First-principles data

Ca2IrBiN in P4/mmm by DFT-r2SCAN → absorptive part of the interband relative permittivity at 3 eV 6.4, absorptive part of the interband relative permittivity at 5 eV 6.4
La2Ni2Al in Cmmm by DFT-r2SCAN → absorptive part of the interband relative permittivity at 3 eV 12, absorptive part of the interband relative permittivity at 5 eV 6.0
Pd4In3Ga in R3 by DFT-r2SCAN → absorptive part of the interband relative permittivity at 3 eV 12, absorptive part of the interband relative permittivity at 5 eV 6.3
CaAuZnGe2 in I-4m2 by DFT-r2SCAN → absorptive part of the interband relative permittivity at 3 eV 22, absorptive part of the interband relative permittivity at 5 eV 6.3
Mg2Zn2Ga in Immm by DFT-r2SCAN → absorptive part of the interband relative permittivity at 3 eV 13, absorptive part of the interband relative permittivity at 5 eV 2.4
CuGa8 in I4/mmm by DFT-r2SCAN → absorptive part of the interband relative permittivity at 3 eV 6.2, absorptive part of the interband relative permittivity at 5 eV 1.9
Mg5TiZn6 in Cmmm by DFT-r2SCAN → absorptive part of the interband relative permittivity at 0.5 eV 104, absorptive part of the interband relative permittivity at 0.75 eV 75, absorptive part of the interband relative permittivity at 1 eV 55, absorptive part of the interband relative permittivity at 1.25 eV 38, absorptive part of the interband relative permittivity at 1.5 eV 36, absorptive part of the interband relative permittivity at 2 eV 28
MgGa3 in Pmm2 by DFT-r2SCAN → absorptive part of the interband relative permittivity at 3 eV 7.0, absorptive part of the interband relative permittivity at 5 eV 1.4
MgZr3Cu4 in I4/mmm by DFT-r2SCAN → absorptive part of the interband relative permittivity at 3 eV 13, absorptive part of the interband relative permittivity at 5 eV 9.4
Hf2Pd2Al in P4/mbm by DFT-r2SCAN → absorptive part of the interband relative permittivity at 3 eV 14, absorptive part of the interband relative permittivity at 5 eV 9.7
Mg2MoPd9 in P4/mmm by DFT-r2SCAN → absorptive part of the interband relative permittivity at 3 eV 17, absorptive part of the interband relative permittivity at 5 eV 5.6
TbNiGe3 in Cmmm by DFT-r2SCAN → absorptive part of the interband relative permittivity at 0.5 eV 31, absorptive part of the interband relative permittivity at 0.75 eV 27, absorptive part of the interband relative permittivity at 1 eV 21, absorptive part of the interband relative permittivity at 1.25 eV 27, absorptive part of the interband relative permittivity at 1.5 eV 24, absorptive part of the interband relative permittivity at 2 eV 22
Sc5Mg4Cu in P4/mmm by DFT-r2SCAN → absorptive part of the interband relative permittivity at 3 eV 7.3, absorptive part of the interband relative permittivity at 5 eV 7.5
CaPd6Al4 in P-6m2 by DFT-r2SCAN → absorptive part of the interband relative permittivity at 0.5 eV 92, absorptive part of the interband relative permittivity at 0.75 eV 55, absorptive part of the interband relative permittivity at 1 eV 44, absorptive part of the interband relative permittivity at 1.25 eV 25, absorptive part of the interband relative permittivity at 1.5 eV 21, absorptive part of the interband relative permittivity at 2 eV 14
Pd2CuAu4 in C2/m by DFT-r2SCAN → absorptive part of the interband relative permittivity at 3 eV 10, absorptive part of the interband relative permittivity at 5 eV 5.0
Hf4ZrZn in P4/mmm by DFT-r2SCAN → absorptive part of the interband relative permittivity at 3 eV 13, absorptive part of the interband relative permittivity at 5 eV 7.9
hexagonal cupric sulfide by DFT-r2SCAN → absorptive part of the interband relative permittivity at 0.5 eV 11, absorptive part of the interband relative permittivity at 0.75 eV 3.2, absorptive part of the interband relative permittivity at 1 eV 3.7, absorptive part of the interband relative permittivity at 1.25 eV 2.9, absorptive part of the interband relative permittivity at 1.5 eV 2.8, absorptive part of the interband relative permittivity at 2 eV 1.5
SrIrPdIn2 in P4/nmm by DFT-r2SCAN → absorptive part of the interband relative permittivity at 0.5 eV 83, absorptive part of the interband relative permittivity at 0.75 eV 49, absorptive part of the interband relative permittivity at 1 eV 33, absorptive part of the interband relative permittivity at 1.25 eV 22, absorptive part of the interband relative permittivity at 1.5 eV 17, absorptive part of the interband relative permittivity at 2 eV 14
Ca8Ag2Au in C2/m by DFT-r2SCAN → absorptive part of the interband relative permittivity at 0.5 eV 87, absorptive part of the interband relative permittivity at 0.75 eV 50, absorptive part of the interband relative permittivity at 1 eV 27, absorptive part of the interband relative permittivity at 1.25 eV 16, absorptive part of the interband relative permittivity at 1.5 eV 11, absorptive part of the interband relative permittivity at 2 eV 5.4
Ca4BiAs2 in I-42d by r²SCAN+rVV10 → absorptive part of the interband relative permittivity at 0.5 eV 40, absorptive part of the interband relative permittivity at 0.75 eV 14, absorptive part of the interband relative permittivity at 1 eV 6.6, absorptive part of the interband relative permittivity at 1.25 eV 4.8, absorptive part of the interband relative permittivity at 1.5 eV 2.5, absorptive part of the interband relative permittivity at 2 eV 0.44
V2Rh5Pt5 in C2/m by DFT-r2SCAN → absorptive part of the interband relative permittivity at 3 eV 18, absorptive part of the interband relative permittivity at 5 eV 5.0
YCuGa2 in R-3m by DFT-r2SCAN → absorptive part of the interband relative permittivity at 3 eV 12, absorptive part of the interband relative permittivity at 5 eV 8.3
MgRuZn in Imma by DFT-r2SCAN → absorptive part of the interband relative permittivity at 3 eV 14, absorptive part of the interband relative permittivity at 5 eV 5.5
Ag8Zn4In in C2/m by DFT-r2SCAN → absorptive part of the interband relative permittivity at 0.5 eV 91, absorptive part of the interband relative permittivity at 0.75 eV 60, absorptive part of the interband relative permittivity at 1 eV 22, absorptive part of the interband relative permittivity at 1.25 eV 13, absorptive part of the interband relative permittivity at 1.5 eV 11, absorptive part of the interband relative permittivity at 2 eV 12